Simulation summary

α-cristobalite SiO2(101) with 4.9 Q³ silanols/nm², Si atom (in C3H11HfO3Si; bonded to O and 3 C) of the adsorbed product of the step Hf-O-H* + SiMe3(NMe2) → Hf-O-SiMe3* + HNMe2 (earlier: HfCl4 binds at O-H and loses Cl as HCl, then H2O replaces the grafted group's Cl with OH, releasing HCl (three times)), at a coverage of 0.61/nm² / PBEsol ΔSCF on r2SCAN+rVV10 geometries (remark: not checked against measurements; the product may have lower forms) / E_B(Si 2p3/2) − E_B(Si 2p3/2, Si bonded to N and 3 C in SiMe3(NMe2) gas) 0.23 eV